Computed values

Within r²SCAN+SOC, a silver-for-niobium substitution (site 2 of 2) in monoclinic Nb6C5 (#12) (1/18 substitution) (remark: doubtful: it includes the strain energy of another functional's geometry) is found to have a substitution energy of 4.6 eV.
Within r²SCAN+SOC, a tin-for-silicon substitution in La2Fe2GeSi (#99) (1/4 substitution) is found to have a substitution energy of 1.0 eV.
A germanium-for-nitrogen substitution in ZnCN2 (#5) (1/16 substitution) was studied in PET-OMat-S (machine-learned potential), where its substitution energy equals 3.7 eV.
Within MS-B86bl, a sulfur-for-nitrogen substitution in La9In3N2 (#164) (1/4 substitution) (remark: doubtful: it includes the strain energy of another functional's geometry) is found to have a substitution energy of -0.3 eV.
Au substituting for Ru in SrRu2GeAs (I4mm) (1 in 10) was studied in DFT (PBEsol), where its substitution energy equals 0.3 eV.
Within HSE06 hybrid DFT, In substituting for Ga in CaRh2GaSi (I4mm) (1 in 5) is found to have a substitution energy of 0.9 eV.
An arsenic-for-antimony substitution in Zr5TaSb2 (#15) (1/8 substitution) was studied in DFT (PBEsol), where its substitution energy equals -0.4 eV.
A zinc-for-aluminum substitution in Ti6Al2N (#164) (1/6 substitution) was studied in PET-MAD-S 1.6 (machine-learned potential), where its substitution energy equals 0.8 eV.
A gold-for-aluminum substitution in B2 RuAl (#221) (1/16 substitution) was studied in HSE06 hybrid DFT, where its substitution energy equals 3.1 eV.
Within r2SCAN meta-GGA, a germanium-for-tin substitution in L12 Pt3Sn (#221) (1/8 substitution) is found to have a substitution energy of 0.8 eV.
Within OFR2, Cd substituting for Pd in PtPd6Ag (Fm-3m) (1 in 24) (remark: doubtful: it includes the strain energy of another functional's geometry) is found to have a substitution energy of -1.0 eV.
Within r²SCAN+SOC, a zinc-for-magnesium substitution (next to 7 Ag, 4 Mg and 3 Pd) in Mg4Pd2Ag3 (#164) (1/16 substitution) (remark: doubtful: it includes the strain energy of another functional's geometry) is found to have a substitution energy of 0.3 eV.
Within PET-OMat-S (machine-learned potential), a carbon-for-boron substitution in Sc3TlB (#166) (1/7 substitution) is found to have a substitution energy of -1.4 eV.
A zinc-for-gold substitution in PdAuAgCu (#99) (1/8 substitution) was studied in rMS-RPBEl (remark: doubtful: it includes the strain energy of another functional's geometry), where its substitution energy equals -0.3 eV.
A boron-for-copper substitution in stannite-type Cu2ZnGeS4 (1/8 substitution) was studied in PET-OMat-S (machine-learned potential), where its substitution energy equals 2.5 eV.
Within HSE06 hybrid DFT, Br substituting for I (3-fold site) in Zr6CI12 (R-3) (1 in 24) (remark: doubtful: it includes the strain energy of another functional's geometry) is found to have a substitution energy of -0.5 eV.